Simulation summary

ordered PbS0.125Se0.75Te0.125 (Cmmm), selenium-site antimony (site 2 of 2), 1 in 12 by r2SCAN → length of lattice vector a 8.760 Å, b lattice parameter 24.90 Å, length of lattice vector c 4.376 Å, average bond length at the dopant site (6 nearest neighbors) 3.123 Å, ΔV/V (per-atom volumes) 0.323 %
Ba2SnTe3 (C2/c), (001) surface, 9.0 Å film by HISS → calculated minimum direct band gap 2.471 eV
AgCu2AsS4 (Pmn2_1) by PET-OMat-S (machine-learned potential) → Voigt–Reuss–Hill shear modulus 19.07 GPa, Young's modulus (Voigt–Reuss–Hill average) 52.14 GPa, maximum zone-centre phonon frequency ω_max of the modelled cell 337.3 cm^-1, VRH Poisson's ratio 0.367, polycrystalline longitudinal sound velocity 4.461 km/s, vt (polycrystal) 2.046 km/s
Hf3S2Se2Te2 (C2), two-dimensional (2D) nanosheet, 2 layers by vdW-DF → VBM depth below vacuum 5.32 eV
Sb2Se2Te (R3m), tellurium-site iodine, 1 in 7 by optB88-vdW (remark: doubtful: it includes the strain energy of another functional's geometry) → substitution energy E_sub -0.14 eV
MgZn2N2 (P-3m1), (11-20) surface, 9.9 Å film by TM → EA 4.02 eV
PdCu2Sn2 (P-6m2), (11-20) surface, 8.8 Å film by optB88-vdW (remark: doubtful: it includes the strain energy of another functional's geometry) → E_surf 0.83 J/m2
Cu2O (Cmcm), (100) surface, 3.7 Å film by HSE12s (remark: doubtful: it includes the strain energy of another functional's geometry) → E_surf 0.63 J/m2
AuAlS2 (R-3m), (11-20) surface, 12.3 Å film by HSEsol → calculated minimum direct band gap 2.729 eV
IrCu2In3 (C2/m) by PBEsol → average DOS within approximately ±0.4 eV of the Fermi level 0.327 states/eV per atom
YRhZn3Cd (R3m) by PET-OMat-S (machine-learned potential) → vt (polycrystal) 2.409 km/s, Debye temperature from elastic constants 308.2 K
TaIrSi (Pnma), (110) surface, 8.1 Å film by r2SCAN → calculated band gap 0.00 eV
Pd2Au2AgCu2 (C2/m), (001) surface, 5.9 Å film by r2SCAN+SOC (remark: doubtful) → average DOS within approximately ±0.2 eV of the Fermi level 0.312 states/eV per atom
ordered CdS0.25Se0.75 (Pmm2), sulfur-site arsenic, 1 in 4 by r2SCAN+D3(BJ) → substitution energy E_sub 2.51 eV
Ag4CuIn (P4/mmm), Au substituting for Ag (13-fold site), 1 in 16 by r2SCAN+SOC → average DOS within approximately ±0.4 eV of the Fermi level 0.287 states/eV per atom
Mg2Ga2AlVS6Se2 (Cm) by MACE-MPA-0 (machine-learned potential) → enthalpy of formation -0.90 eV per atom
Ba2NiPd3P8 (P-4m2) by PBEsol → average volume per atom 18.8 Å3/atom
MgY2Se3 (I4/mmm) by PET-OMat-S (machine-learned potential) → c44 27.93 GPa, VRH Poisson's ratio 0.257, polycrystalline longitudinal sound velocity 4.800 km/s, vt (polycrystal) 2.744 km/s, Debye temperature from elastic constants 318.3 K
CrIr3 (Pm-3m), (111) surface, 8.7 Å film by r2SCAN → average DOS within approximately ±0.2 eV of the Fermi level 1.028 states/eV per atom, spin polarisation of the electronic states near the Fermi level 13.30 %, highest spin magnetic moment among all atomic sites 3.164 μ_B
Sr3Ca5 (R-3m), (11-20) surface, 4.0 Å film by HSE06 → work function 2.66 eV
beta-Cr2N (P-31m), (10-10) surface, 4.1 Å film by HSE12s (remark: doubtful: the cells may be in different spin or electronic states, so their differences needn't come from the stated change) → average DOS within approximately ±0.2 eV of the Fermi level 0.696 states/eV per atom
TiIrGe (P-6m2) by WC → average DOS within approximately ±0.2 eV of the Fermi level 0.680 states/eV per atom, Fermi velocity averaged over the Fermi surface 4.149 10⁵ m/s
ordered Mg0.25Cd0.75S0.5Se0.5 (R3m), (11-20) surface, 4.2 Å film by HSE06 → EA 3.38 eV
Cs2SrSn2S4 (C2/m), In substituting for Sn, 1 in 6 by r2SCAN → calculated largest gap near EF 0.819 eV, calculated occupied-unoccupied gap 0.000 eV
Sc3Se, (001) surface slab, about 8 Å thick, with Al for the outermost Sc by LDA → calculated band gap 0.00 eV
Nb12Pd3In (Pmmm), neutral Pd vacancy (site 1 of 2), 32-atom cell by r2SCAN → average DOS within approximately ±0.4 eV of the Fermi level 1.039 states/eV per atom
Ga2S2Te (I41md), Sn substituting for S, 1 in 16 by LDA → calculated largest gap near EF 1.041 eV, calculated occupied-unoccupied gap 1.041 eV
Zr10FeSb5 (C2), Ti substituting for Zr (6-fold site), 1 in 20 by r2SCAN (remark: doubtful: it includes the strain energy of another functional's geometry) → substitution energy E_sub 0.07 eV
IrSiTe (P21/c), (100) surface, 5.8 Å film by PBEsol (remark: doubtful: the gap is so narrow that the bands may be crossed or inverted) → calculated band gap 0.11 eV
Ta5S8, tantalum-site molybdenum (site 1 of 3) in a sheet, 1 in 10 by PBEsol → substitution energy E_sub 0.56 eV
LiInP2O7 (P2_1) by HSE06 → length of lattice vector a 4.954 Å, b lattice parameter 8.508 Å, length of lattice vector c 7.088 Å
ScSe (P-6m2), (11-20) surface, 9.0 Å film by r2SCAN → E_surf 0.80 J/m2